First-principles data

## Cu substituting for Al at the Σ5 (310)[001] symmetric tilt grain boundary in L12 Al3Sc, 0.95 solute atoms per nm²
r2SCAN results
remark: not checked against measurements
most-stable-site segregation energy, bulk Al3Sc same-site reference, negative when bound: -0.71 eV